DFT results

Task: estimate the DFT (PBEsol) result for FeB-type hafnium monosilicide [Pnma, orthorhombic] (remark: not checked against measurements).
Answer: ρ₀λ product along a (constant mean free path approximation) 31.2 ×10⁻¹⁶ Ω m², b-axis ρ₀λ figure of merit in the constant-mean-free-path approximation 28.9 ×10⁻¹⁶ Ω m², (ρ₀λ)_c, constant mean free path 31.7 ×10⁻¹⁶ Ω m² and product of bulk resistivity and electron mean free path, averaged over current directions, with constant mean free path 30.6 ×10⁻¹⁶ Ω m²

Task: estimate the PBEsol ΔSCF on r2SCAN+rVV10 geometries result for a Xe atom (bonded to Mo of the surface) of reacted XeF2 (split into Xe (on Mo) and 2 × F (on Mo)) on bare Mo(110) (coverage 0.89 per nm²) (remark: its lab check passed, but had no case like this; other products may be lower).
Answer: Xe 3d5/2 XPS peak position on a Fermi-referenced binding-energy scale calibrated with one measured line 670.43 eV